{"compound": "AgCuIn₂", "space_group": "No. 187", "method": "WC", "volume [A^3/atom]": 19}
{"compound": "Ti₂Pd₃Pt₃", "space_group": "No. 166", "system": "2 + 2 superlattice", "method": "PET-OMAD-S (machine-learned potential)", "volume [A^3/atom]": 15}
{"compound": "ordered Ba₀.₅Sr₀.₅C₂", "space_group": "No. 12", "system": "2 + 2 superlattice", "method": "PBEsol", "volume [A^3/atom]": 21}
{"compound": "MgZnSn₂Sb₄", "space_group": "No. 17", "system": "2 + 2 superlattice", "method": "HSE06", "volume [A^3/atom]": 33}
{"compound": "Cs₃RbK₂BiAs", "space_group": "No. 156", "system": "1 + 1 superlattice", "method": "r2SCAN", "volume [A^3/atom]": 48}
{"compound": "Y3PtZn2", "space_group": "P4/mmm", "method": "PBEsol", "volume [A^3/atom]": 21}
{"compound": "VPd₂Pt₂", "space_group": "No. 83", "system": "1 + 1 superlattice", "method": "r2SCAN", "volume [A^3/atom]": 15}
{"compound": "LaAg₂In₂", "space_group": "No. 139", "method": "PBEsol", "volume [A^3/atom]": 24}
{"compound": "ZrTiTa₂V₄Ge₄", "space_group": "No. 25", "system": "2 + 2 superlattice", "method": "PBEsol", "volume [A^3/atom]": 15}
{"compound": "Ti2Au", "space_group": "I4/mmm", "method": "r2SCAN", "volume [A^3/atom]": 17}
{"compound": "ordered NiZr₀.₅Ti₀.₅", "space_group": "No. 6", "system": "3 + 3 superlattice", "method": "PET-OMat-S (machine-learned potential)", "volume [A^3/atom]": 15}
{"compound": "ordered Zr₀.₅Ti₀.₅Si", "space_group": "No. 47", "method": "LDA", "volume [A^3/atom]": 16}
{"compound": "In₄HgSeTeS", "space_group": "No. 6", "system": "2 + 2 superlattice", "method": "PBEsol", "volume [A^3/atom]": 25}
{"compound": "Ba₂La₄FeCo", "space_group": "No. 160", "system": "1 + 1 superlattice", "method": "r2SCAN+rVV10", "volume [A^3/atom]": 35}
{"compound": "Cr₂Fe₄CoRu", "space_group": "No. 115", "system": "1 + 1 superlattice", "method": "PET-OMat-S (machine-learned potential)", "volume [A^3/atom]": 12}
{"compound": "TiPdAu", "space_group": "No. 67", "system": "2 + 2 superlattice", "method": "PBEsol", "volume [A^3/atom]": 16}